Within DFT-PBE, the (100) surface of LuCoMnSi2 (I-4m2) (3.9 Å film) is found to have an E_vac − EF of 4.01 eV.

Within DFT (r2SCAN), Al2NP(11-20) (P3m1) (10.5-Å-thick slab) is found to have a surface energy γ of 0.26 J/m².

TiSiC2(11-20) (P63mc) (6.4-Å-thick slab) was studied in DFT-PBEsol, where its CBM depth below vacuum equals 3.66 eV.

NiPd2PtSi4 (Pm) was studied in PET-OMat-S (machine-learned potential), where its average volume per atom equals 14.4 Å3/atom.